Q: What does LDA give for ordered Cs0.5K0.5F in P4/mmm (remark: doubtful)?
A: The hole effective mass (harmonic mean over directions) is 1.672 m_0.

Q: What does PBE give for Al5P2As2Sb in R3m?
A: The hole effective mass (harmonic mean over directions) is 0.280 m_0.

Task: estimate the PBEsol result for MgCrO4 in I41/amd.
Answer: hole effective mass (harmonic mean over directions) 3.548 m_0

Q: What does PBEsol give for zinc blende boron nitride?
A: The hole effective mass (harmonic mean over directions) is 0.518 m_0.

Q: What does r²SCAN give for an ultrathin sheet of BiAs5Se2Te7 (remark: doubtful: two programs disagree under PBEsol)?
A: The hole effective mass (harmonic mean over directions) is 0.356 m_0.

Q: What does LDA give for InGa5N6 in P3m1?
A: The hole effective mass (harmonic mean over directions) is 0.475 m_0.

Task: estimate the r²SCAN result for ordered Ge0.4Si0.6 in Imm2 (uniaxially strained by +1% along [001]).
Answer: hole effective mass (harmonic mean over directions) 0.172 m_0, E_strain 0.832 meV atom⁻¹ and tension-positive uniaxial stress 1.275 GPa

Task: estimate the optB88-vdW result for ordered WSe0.5Te1.5 in P-6m2 (ordered P3m1 structure with 15% unlike-atom pairs).
Answer: hole effective mass (harmonic mean over directions) 0.587 m_0

Q: What does PBE+U give for rutile ZnF2 in P42/mnm (remark: doubtful)?
A: The hole effective mass (harmonic mean over directions) is 1.650 m_0.

Task: estimate the RPBE result for GaInO3 in R32 ((0001) plane strained biaxially by +2.4%, remaining dimensions unchanged) (remark: doubtful).
Answer: hole effective mass (harmonic mean over directions) 1.739 m_0

Q: What does optB88-vdW give for GeHfN2 in R-3m?
A: The hole effective mass (harmonic mean over directions) is 0.274 m_0, the Hill shear modulus is 100.3 GPa, the Hill-averaged Young's modulus is 248.8 GPa, the elastic stiffness coefficient c11 is 328.6 GPa and the elastic stiffness coefficient c12 is 79.71 GPa.

Q: What does PBE give for ordered GaP0.4As0.6 in R3m (-4.5% (0001) biaxial strain)?
A: The hole effective mass (harmonic mean over directions) is 0.128 m_0, the E_strain is 49.89 meV atom⁻¹ and the average in-plane stress (σxx + σyy)/2 (tensile > 0) is -8.494 GPa.

Task: estimate the LDA result for Ga6InAlAs8 in I-42m.
Answer: hole effective mass (harmonic mean over directions) 0.086 m_0

Task: estimate the r²SCAN result for MgSnCdO3 in P4mm (under an applied pressure of 4 GPa).
Answer: hole effective mass (harmonic mean over directions) 0.639 m_0

Task: estimate the r²SCAN result for TiHfGaCuO6 in R3 (remark: doubtful).
Answer: hole effective mass (harmonic mean over directions) 4.675 m_0

Task: estimate the rVV10 result for Mo4SeTe7 in Pm.
Answer: hole effective mass (harmonic mean over directions) 1.758 m_0

Q: What does rev-vdW-DF2 give for tungsten(VI) sulfide in P-42_1m?
A: The hole effective mass (harmonic mean over directions) is 1.068 m_0.

Task: estimate the PBE result for SnGe4SeTe4 in Cm ((010) plane strained biaxially by +2%, remaining dimensions unchanged).
Answer: hole effective mass (harmonic mean over directions) 0.261 m_0

Task: estimate the rev-vdW-DF2 result for MoW3Se7Te in P3m1.
Answer: hole effective mass (harmonic mean over directions) 1.437 m_0

Q: What does PBEsol give for Li2TaNbO6 in Amm2?
A: The hole effective mass (harmonic mean over directions) is 3.211 m_0, the Hill shear modulus is 15.21 GPa, the Hill-averaged Young's modulus is 42.70 GPa, the Poisson's ratio from the Hill-averaged bulk and shear moduli is 0.403 and the polycrystalline longitudinal sound velocity is 4.527 km s⁻¹.

Q: What does SCAN give for AlGaIn2S6 in P-6m2?
A: The hole effective mass (harmonic mean over directions) is 1.095 m_0.

Task: estimate the PBE result for Au2CsCl3 in Cmcm (remark: doubtful).
Answer: hole effective mass (harmonic mean over directions) 1.050 m_0

Task: estimate the r²SCAN result for Al3Sc2B3N8 in Pm.
Answer: hole effective mass (harmonic mean over directions) 1.365 m_0

Task: estimate the PBEsol result for NbHfCaRbO6 in F-43m (lattice parameters set to KCaHfNbO6 values) (remark: doubtful).
Answer: hole effective mass (harmonic mean over directions) 1.335 m_0

Q: What does PBEsol give for ordered Mg0.6Zn0.4S in Immm (uniaxially strained by -2% along [010]) (remark: doubtful)?
A: The hole effective mass (harmonic mean over directions) is 0.698 m_0.

Q: What does r²SCAN give for Ga2LuLaO6 in P4/mmm?
A: The hole effective mass (harmonic mean over directions) is 0.888 m_0.

Q: What does PBEsol give for Mg4GeSiO8 in P3m1 (+1.6% [0001] uniaxial strain, lateral dimensions fixed)?
A: The hole effective mass (harmonic mean over directions) is 3.836 m_0, the E_strain is 2.574 meV atom⁻¹ and the tension-positive uniaxial stress is 5.187 GPa.

Q: What does optB88-vdW give for scandium thiophosphate in I-4 (remark: doubtful)?
A: The hole effective mass (harmonic mean over directions) is 1.538 m_0.

Q: What does PBEsol give for an ultrathin sheet of PtSnS4?
A: The hole effective mass (harmonic mean over directions) is 0.456 m_0.

Task: estimate the LDA result for NbPb2ScO6 in Pmm2 (+1.6% [010] uniaxial strain, lateral dimensions fixed) (remark: doubtful).
Answer: hole effective mass (harmonic mean over directions) 0.503 m_0

Q: What does PBE give for zirconium orthogermanate in I-4m2 (under an applied pressure of 6 GPa)?
A: The hole effective mass (harmonic mean over directions) is 4.589 m_0.

Task: estimate the LDA result for InGa2PAs2 in Imm2 (-3% biaxial strain in the (001) plane).
Answer: hole effective mass (harmonic mean over directions) 0.075 m_0, E_strain 15.23 meV atom⁻¹ and average in-plane stress (σxx + σyy)/2 (tensile > 0) -3.629 GPa